Formula	Symmetry	Case	Theory	Remark	E_vac − E_VBM [eV]
InSSbSe2	-	two-dimensional crystal	r²SCAN	doubtful	5.51
(100)-oriented Cd2MgSSe2 surface	Imm2	12.6 Å slab	GGA-PBEsol	-	5.98
OPoTh	P4/nmm	two-dimensional crystal, 2 layers thick	r²SCAN+rVV10	-	5.25
(11-20)-oriented AsK2Pb2Sb surface	P3m1	4.4 Å slab	LDA	-	2.83
(10-10)-oriented BaMnP2Se8 surface	P-3	5.3 Å slab	HISS	doubtful	5.93
(010)-oriented Ge5Si surface	P21/m	hydrogen-terminated film, 8.0 Å thick	r²SCAN+SOC	-	4.58
BaCF	C2/m	(010) surface, 10.8 Å film	r²SCAN	doubtful: the cell isn't fully relaxed	4.13
(110)-oriented D4 AgSbTe2 surface	-	6.0 Å slab	r²SCAN	-	4.36
(11-20)-oriented AlLuMgO4 surface	R3m	6.7 Å slab	r²SCAN	-	5.74
In2SeTe	Cm	two-dimensional crystal, 4 layers thick	PBEsol+D3(BJ)	doubtful	5.07
(100)-oriented HgS3Zn2 surface	Imm2	5.8 Å slab	r²SCAN	-	6.11
(010)-oriented As3GaIn3P surface	Cm	6.3 Å slab	HSEsol	-	5.46
CaAg2SnS4	I-42m	(100) surface, 15.3 Å film	r²SCAN	-	5.86
(110)-oriented LiMgN surface	F-43m	5.3 Å slab	HSE	-	4.46
PbN3Br	Pnma	(010) surface, 4.2 Å film	HISS	-	7.29
(11-20)-oriented C3Si2Ti surface	P3m1	9.4 Å slab	GGA-PBEsol	-	4.71